First-principles data

Q: What does DFT (r2SCAN) give for hexagonal W₆RuC₇ [P6₃/mmc, #194]?
A: The weight gain in the first step of nickel uptake is 109.4 %.

Q: What does DFT (r2SCAN) give for WC-type hafnium mononitride?
A: The weight gain in the first step of nickel uptake is 15.2 %.